formula	case	functional	remark	result
bare GaN(10-10) surface	neutral Y atom on Ga's site, 1.32 nm² slab cell	RPBE//r2SCAN+rVV10	r2SCAN+rVV10 missed its lab check	segregation energy, 6th atomic layer → first (top) atomic layer (negative = favourable) -1.52 eV; subsurface segregation energy from layer 6 to layer 2, negative if favored -0.25 eV; segregation energy from the sixth atomic layer to the third atomic layer, negative if favourable -0.37 eV; E(layer 4) − E(layer 6) -0.03 eV
Si(110) surface with H termination	neutral S atom on Si's site, 1.25 nm² slab cell	RPBE//r2SCAN+rVV10	r2SCAN+rVV10 missed its lab check; includes a rearrangement of the surface	segregation energy, 6th atomic layer → first (top) atomic layer (negative = favourable) -0.50 eV
bare GaAs(110) surface	neutral In atom on Ga's site, 1.35 nm² slab cell	HSE06-D3(BJ)//r2SCAN+rVV10	r2SCAN+rVV10 missed its lab check	segregation energy, 6th atomic layer → first (top) atomic layer (negative = favourable) -0.20 eV; subsurface segregation energy from layer 6 to layer 2, negative if favored -0.09 eV; segregation energy from the sixth atomic layer to the third atomic layer, negative if favourable -0.02 eV; E(layer 4) − E(layer 6) 0.00 eV
clean GaN(10-10) (ε_∥ = −3.0%)	neutral Mg atom on Ga's site, 1.24 nm² slab cell	r2SCAN+rVV10	this method missed its lab check	segregation energy, 6th atomic layer → first (top) atomic layer (negative = favourable) -1.22 eV; subsurface segregation energy from layer 6 to layer 2, negative if favored 0.01 eV; segregation energy from the sixth atomic layer to the third atomic layer, negative if favourable -0.33 eV; E(layer 4) − E(layer 6) -0.05 eV